Simulation summary

- fcc Ir [Fm-3m], N migration by the interstitial mechanism, path: the lowest for long-range travel: DFT-PBEsol (remark: it may have changed its form; this method missed its lab check) migration energy at -1% strain under uniaxial stress along [100], most favorable orientation 2.069 eV